First-principles data

CuCm2O4 (I4/mmm) was studied in r2SCAN+U, where its M_tot equals 0.00 μB per formula unit.